DFT results

GdErB3C2 (Amm2), 1 + 1 superlattice by DFT-PBEsol -> mean nearest-neighbour (NN) distance of erbium for a coordination number of 10 2.624 Å